formula, symmetry, system, method, result
zinc silicate phase II, -, -, "the study of doping limits (r²SCAN, against HSE06's band edges)", CBM energy minus n-type Fermi-level pinning energy -0.53 eV; p-type pinning level E_pin − E_VBM 1.03 eV
Sc24In7AsS48, R3, -, r²SCANh, calculated E_g (with SOC) 2.25 eV; theoretical density 3.40 g cm⁻³; ΔE vs. competing phases 52 meV per atom
bismuth ruthenium telluride (BiRuTe), P2_1/c, (100) facet, r²SCAN+rVV10, semilocal electron affinity χ = E_vac − E_C 4.00 eV; ionization energy (IE) calculated with a semilocal XC functional 4.44 eV
Hf3PdN, Cmcm, -, r²SCAN, theoretical density 13.31 g cm⁻³; ΔE vs. competing phases -18 meV per atom; energy of cohesion 6.80 eV per atom; N(E_F) 0.43 per eV per atom
Ag3Ge5P6, I-43m, -, r²SCAN, compression modulus 73 GPa
Ag8Cd4CoSn3Se12S4, Cm, -, r²SCAN+rVV10, theoretical density 5.63 g cm⁻³
calcium tantalum niobium oxide (CaTa3NbO11), P6_322, -, r²SCAN, E_form -3.17 eV per atom
Ag2SeO4, Fddd, -, HSEsol, calculated VBM–CBM gap 2.17 eV
LaMn2P2, I4/mmm, -, r²SCAN, E_form -1.05 eV per atom
Ge3Si13, P1, -, "derived from HSE06, and from the study of doping limits (r²SCAN, against HSE06's band edges)", energy difference between the n-type and p-type doping limits 3.62 eV
hafnium zirconium oxide (Hf3Zr6O), Cmc2_1, -, r²SCAN, calculated VBM–CBM gap 0.00 eV
zirconium niobium carbide (Zr5NbC6), C2/m, -, LDA, theoretical density 7.05 g cm⁻³; ΔE vs. competing phases -6 meV per atom; N(E_F) 0.21 per eV per atom
wurtz-stannite Li2CdSnS4(010), -, -, "band alignment (HSE06, as a correction to r²SCAN+rVV10)", "lower of the HSE06 electron and hole injection barriers from InP 0.53 eV; VBO for holes coming from InP (HSE06, most stable face) 1.15 eV; conduction-band discontinuity with respect to InP (HSE06 hybrid functional, lowest-energy surface) 0.53 eV"
cubic Laves phase YIr2(111), -, -, r²SCAN+rVV10, surface formation energy 2.47 J/m²
strontium hafnium titanium oxide (Sr4Hf3TiO12), P-1, (010) facet, r²SCAN, surface formation energy 1.40 J/m²
yttrium carbide (Y4C5), Pmc2_1, -, r²SCAN, theoretical density 4.77 g cm⁻³; ΔE vs. competing phases -2 meV per atom; energy of cohesion 6.53 eV per atom; N(E_F) 0.29 per eV per atom